{"formula": "F-substituted rutile TiO2(110) (initially bare, 3.5 O/nm² replaced, 2 F per O)", "case": "lateral cell area of 1.15 nm²", "xc": "r2SCAN+rVV10", "remark": "from a provisional projection; sensitive to the slab's thickness", "mean F-Ti ICOHP for added F bonded to 2 Ti [eV]": -3.29, "mean fluorine–titanium bond order (ICOBI) for added fluorine bound to 2 Ti": 0.39}